{"compound": "a-InGaZnO₄ model prepared by cooling at 3 K/ps", "system": "interstitial H (charge 0; as H on metal; nearest metals Zn at 1.7 Å, In at 2.4 Å, Ga at 2.5 Å, Ga at 2.6 Å and In at 3.0 Å)", "method": "LAK on r²SCAN geometries", "remark": "not checked against measurements; a learned potential made the glass; this form is never the stable one in HSE06", "standard deviation of the whole ESR pattern from In, Ga and H hyperfine splittings [mT]": 20.9, "standard deviation of the whole ESR pattern from In, Ga and H hyperfine splittings (without the nucleus that adds most) [mT]": 12.1, "participation ratio of the spin (as a share of a cell of about 170 atoms)": 0.033}
{"compound": "alpha-quartz silicon dioxide", "system": "scandium dopant on a silicon site (Sc_Si), +1 charge state, S = 1, near-C1 symmetry", "method": "r²SCAN on HSE06 geometries", "remark": "a lower, rearranged state exists", "net spin on all the O atoms [electrons]": 2.03, "net spin on all the Sc atoms [electrons]": -0.02, "net spin on all the Si atoms [electrons]": -0.01}
{"compound": "the gas-phase dissociative electron attachment e⁻ + ZrCl3Br → ZrCl3 + Br⁻", "method": "B2GP-PLYP-D3(BJ)//ωB97X-D3(BJ)", "remark": "not checked against measurements", "thermochemical threshold energy at 0 K [eV]": 1.08}
{"compound": "the gas-phase reaction VMeCl3 → VCl3 + Me", "method": "a collision-limit estimate on CCSD(T)//PBE0-D3(BJ)", "remark": "not checked against measurements; the program warned about an electronic state", "log10 of an upper bound on the high-pressure rate constant in s⁻¹ (200 °C)": -3.9, "log10 of an upper bound on the high-pressure rate constant in s⁻¹ (300 °C)": -0.2, "log10 of an upper bound on the high-pressure rate constant in s⁻¹ (400 °C)": 2.5}
{"compound": "tetragonal titanium trialuminide", "space_group": "#139", "system": "nickel diffusing by the vacancy mechanism, Al-site substitutional–vacancy pair, vacancy also on the Al site", "method": "PBEsol on r²SCAN geometries", "remark": "not checked against measurements; activation energies built on it missed their lab check", "migration barrier (within the (001) plane) [eV]": 1.41, "upper bound on the migration barrier (in all three dimensions) [eV]": 1.66, "top of the highest hop in which the guest moves (above the lowest guest-vacancy pair) [eV]": 1.41}
{"compound": "cubic yttria", "space_group": "#206", "system": "hydrogen at an interstitial site (Hᵢ), lowest-energy configuration for each charge state", "method": "DD-r²SCAN", "remark": "not checked against measurements", "lowest principal value of the elastic dipole (positive if it expands the crystal) (charge -1, Fermi level at the valence band top) [eV]": 2.3, "middle principal value of the elastic dipole (positive if it expands the crystal) (charge -1, Fermi level at the valence band top) [eV]": 4.1, "highest principal value of the elastic dipole (positive if it expands the crystal) (charge -1, Fermi level at the valence band top) [eV]": 4.1}
{"compound": "splitting of the silicon model compound SiH₂(OH)-SiH₂OH at the Si-Si bond by the HF₂⁻ anion in water", "system": "associative pathway, 3 additional explicit waters, etchant concentration 1 mol/L", "method": "ωB97M-V/SMD//B3LYP-D4", "remark": "this method missed its lab check", "electronic energy of the reactant complex relative to the separated reactants [kJ/mol]": -51.2, "electronic energy of the first transition state relative to the separated reactants (Si-F forms and 2 H transfers) [kJ/mol]": -18.6, "electronic energy of the first intermediate relative to the separated reactants (adduct) [kJ/mol]": -43.8, "electronic energy of the second transition state relative to the separated reactants (Si-Si breaks) [kJ/mol]": 3.4, "electronic energy of the second intermediate relative to the separated reactants (with the bond broken and a new group on the center) [kJ/mol]": -1.0, "electronic energy of the third transition state relative to the separated reactants (2 H transfers) [kJ/mol]": 1.5}
{"compound": "Ag at the coincidence boundary between Cu (111) and Ti (0001)", "system": "substituting on the most compressed Cu site, one solute atom per 0.66 nm², matched at 4:3 surface cells, rotated by 30°, Ti strained by -0.6% and -0.6%", "method": "r2SCAN meta-GGA", "remark": "not checked against measurements; an idealized interface, with no sites tried inside the Ti", "segregation energy from a substitutional site in bulk Cu (negative if bound) [eV]": -0.04}
{"compound": "tetragonal AlIr₅Mg₂B₂", "space_group": "#127", "system": "relaxed using the r2SCAN functional", "method": "PBEsol + Boltzmann transport with a constant relaxation time", "remark": "the same calculation in r2SCAN missed its lab check on Hall coefficients for a constant mean free path; a component's sign depends on the scattering that is assumed; so anisotropic that a polycrystal's value can lie far from the mean", "ordinary weak-field Hall coefficient at 295 K (negative if electron-like) (field along a) [×10⁻¹⁰ m³/C]": 1.96, "ordinary weak-field Hall coefficient at 295 K (negative if electron-like) (field along c) [×10⁻¹⁰ m³/C]": 0.007, "ordinary weak-field Hall coefficient at 295 K (negative if electron-like) (averaged over directions) [×10⁻¹⁰ m³/C]": 1.31}
{"compound": "In-P bond breaking by HF(aq) in InP modeled as an InCl₂(H₂O)-PH₂ cluster", "system": "3 added explicit waters, c(etchant) = 1 mol/L, via initial addition of the new group to the metal", "method": "r²SCAN-D4/SMD//B3LYP-D4", "remark": "this method missed its lab check; includes the metal's uptake of water; the metal may hold too few waters", "Gibbs energy of the reactant complex relative to the separated reactants (25 °C) [kJ/mol]": 6.5, "Gibbs energy of the first transition state relative to the separated reactants (In-F forms and H transfer, 25 °C) [kJ/mol]": 21.0, "Gibbs energy of the first intermediate relative to the separated reactants (with the bond whole and a new group other than water on the metal, 25 °C) [kJ/mol]": 6.8, "Gibbs energy of the second transition state relative to the separated reactants (H transfer, 25 °C) [kJ/mol]": 48.1, "Gibbs energy of the second intermediate relative to the separated reactants (with the bond whole and a new group other than water on the metal, 25 °C) [kJ/mol]": -4.5, "Gibbs energy of the third transition state relative to the separated reactants (In-P breaks, 25 °C) [kJ/mol]": 14.1}
{"compound": "GaN (wurtzite), Hf content 18.8% of cation sites, compensating cation vacancies 6.25% of cation sites", "system": "cell and ions relaxed to zero stress, single Ga₃₆Hf₉N₄₈ SQS cell", "method": "HSE06 hybrid DFT", "remark": "not checked against measurements; functionals disagree widely", "electromechanical coupling kt² [%]": 3.3}
{"compound": "gaseous Nb(SH)4", "system": "name: tetrakis(sulfanyl)niobium", "method": "r²SCAN-D4//ωB97X-D3(BJ)", "remark": "not checked against measurements", "vertical ionization energy [eV]": 7.61, "adiabatic ionization energy [eV]": 7.20, "vertical electron affinity [eV]": 1.35}
{"compound": "tetragonal Cu₄TlS₃", "space_group": "#123", "system": "relaxed using the r2SCAN functional", "method": "r²SCAN + spin-orbit coupling + Boltzmann transport with a constant mean free path", "remark": "the same calculation in r2SCAN missed its lab check; so anisotropic that a polycrystal's value can lie far from the mean", "ordinary weak-field Hall coefficient at 295 K (negative if electron-like) (field along a) [×10⁻¹⁰ m³/C]": 6.11, "ordinary weak-field Hall coefficient at 295 K (negative if electron-like) (field along c) [×10⁻¹⁰ m³/C]": 7.62, "ordinary weak-field Hall coefficient at 295 K (negative if electron-like) (averaged over directions) [×10⁻¹⁰ m³/C]": 6.61}
{"compound": "orthorhombic disilicon dinitride oxide", "space_group": "#36", "system": "hydrogen at an interstitial site adjacent to a carbon dopant on a nitrogen site (Hᵢ–C_N), charge -1, spin 1/2, about C1 symmetry, nucleus: Si with 1 O at 1.64 Å, 2 N at 1.73 to 1.74 Å and 1 C at 1.78 Å, 2.44 Å from the atom with the most spin", "method": "PBEsol on HSE06 geometries", "remark": "this charge is never the stable one", "net spin on the atom (in its Voronoi cell) [electrons]": 0.027}
{"compound": "aluminum oxide", "system": "Al primary knock-on atom (PKA), corundum structure, PKA coordinated by 6 O, 190-atom supercell, T = 0 K, recoil away from a neighbor about 3° off that bond axis, 14° from the direction to a bonded neighbor, 61° from the c axis, impact parameter 0.5 Å with the O atom 1.9 Å ahead, single trajectory at a PKA energy of 29.7 eV", "method": "r2SCAN meta-GGA", "remark": "not checked against measurements", "energy stored in the relaxed damage [eV]": 11.45}
{"compound": "tetragonal molybdenum disilicide", "space_group": "#139", "system": "1/2[11̄1](110) slip, interplanar spacing at the slip plane 2.20 Å, 3% compressive strain normal to the slip plane, work against the constant normal stress included", "method": "PBEsol on r²SCAN geometries", "remark": "not checked against measurements", "unstable stacking fault energy (relaxed only along the normal) [mJ/m²]": 2608}